Simulation summary

Task: estimate the r2SCAN with half a core hole result for an O atom (neighbours Ga at 1.83 Å (which has 4 O), Ga at 1.83 Å (4 O), In at 2.20 Å (6 O)) in low-density amorphous structure of InGaZnO₄ at 5.24 grams per cubic centimetre (quenched, defect-free, sample ID 3, 1 eV broadening applied, energy calibrant: measured ZnO peak) (remark: not checked against measurements; a learned potential made the glass).
Answer: oxygen K-edge photoabsorption cross section at peak 1 of 3 1.18 Mb, X-ray absorption cross-section σ at the 2nd of 3 O K-edge peaks 1.19 Mb and O K-edge XANES intensity at the top of peak 3 of 3 (as a cross section) 0.63 Mb